Calculated properties

HgPb$_5$Se$_3$Te$_3$ in #156 by GFN1-xTB (tight binding) => average volume per atom 27.5 Å³ per atom
Al$_2$KNbO$_6$ in #146 by r2SCAN => average volume per atom 10.5 Å³ per atom
Ga$_2$NP in #160, -1.5% (0001) biaxial strain by PBEsol => average volume per atom 15.1 Å³ per atom
Mo$_4$N$_3$ in #139 by PET-OMat-S (machine-learned potential) => average volume per atom 11.0 Å³ per atom
Pd3Au in R-3m by PBEsol => average volume per atom 15.1 Å³ per atom
ordered Be$_2$Zr$_{0.5}$Ti$_{0.5}$ in #71, -1% (001) biaxial strain by HSE06 => average volume per atom 12.2 Å³ per atom
Hf$_2$Sb$_3$Sn in #115 by HSE03 => average volume per atom 23.7 Å³ per atom
ordered Sn$_{0.5}$Ge$_{0.1}$Si$_{0.4}$ in #44 by r2SCAN => average volume per atom 27.4 Å³ per atom
NbTa$_2$ in #227 by SevenNet-0 (machine-learned potential) => average volume per atom 18.9 Å³ per atom
ordered Ga$_{0.5}$Al$_{0.5}$Sb in #25 by r2SCAN => average volume per atom 29.2 Å³ per atom
ordered Sn$_2$Se$_{0.5}$S$_{2.5}$ in #6 by optPBE-vdW => average volume per atom 25.0 Å³ per atom
chalcopyrite cadmium silicon diarsenide, +1% (100) biaxial strain by mBEEF => average volume per atom 24.2 Å³ per atom
Al$_2$BiSb in #122 by r2SCAN => average volume per atom 30.8 Å³ per atom
Cu4P in I4/m by LDA => average volume per atom 11.2 Å³ per atom
HgMgS$_4$Zn$_2$ in #160 by r2SCAN+rVV10 => average volume per atom 21.6 Å³ per atom
AgPtW in #129, -1.2% (001) biaxial strain by HSE06 => average volume per atom 15.8 Å³ per atom